First-principles data

- Sr4Mg4GaSn3 (Pm): SCAN+rVV10 (remark: doubtful: it includes the strain energy of another functional's geometry) energy relative to the composition-weighted average of SrMgSn and SrMgGa in their Pnma forms 4.047 meV per atom